HSE06 predicts that Zr replacing Y (Zr_Y) in YAM (YAM) (at (0.02, 0.1, 0.31) on a 4e lattice site) (remark: further charges may be stable) has an ε(0/+) − Ev of 5.42 eV, an Ec − ε(0/+) of 0.62 eV, an ε(-/0) − Ev of 5.45 eV and an Ec − ε(-/0) of 0.59 eV.
HSE06 predicts that the (112) surface of CuNiCr2O8 [C2/m] (ending in O over 2 O, from the bulk band edges) has an ionization energy of 8.37 eV.
r2SCAN+rVV10 with HSE06 band edges predicts that Te vacancy in Ba2GeTe2Se2 [P21/m] (site 2e at 0.61 0.25 0.91) (remark: further charges may be stable) has a number of unpaired electrons per defect of charge +1 of 1 and a number of unpaired electrons per defect of charge 0 of 0.00.
r2SCAN predicts that a neutral N vacancy (V_N) in cubic zirconium(IV) nitride (N-rich) has a formation energy without structural relaxation of 3.29 eV.
r2SCAN predicts that V3Ba5O12F(10-10) surface [P63/m] (Ba-terminated, with O beneath, from the bulk band edges) has an ionization energy of 6.06 eV.
HSE06 predicts that CdSb-type zinc monoantimonide(100) surface (Sb-terminated, with Zn beneath, from the bulk band edges) has an ionization energy of 4.74 eV.
r2SCAN gives TaPtBaO6(10-11) surface [P312] (terminated by 2 O, with Pt beneath and, on the other side, terminated by 2 O, with Ta beneath) an average surface energy of 0.76 J m-2 and a mean tensile surface stress τ (in-plane average) of 0.1 N/m.
r2SCAN gives a neutral Ir vacancy (V_Ir) in L12-ordered IrMn3 (Ir-rich) a formation energy without structural relaxation of 3.03 eV and a Δμ_tot of 0.2 μ_B.